Ca2Pt4GaGe3 (P-4m2); r2SCAN meta-GGA; DOS at the Fermi level 0.51 per eV per atom